1. GaAlAsSb (No. 25), -1% uniaxial strain along [100]: GGA-PBE V/N 27 A^3/atom
2. LaYAl2O6 (Imm2): r²SCAN V/N 11 A^3/atom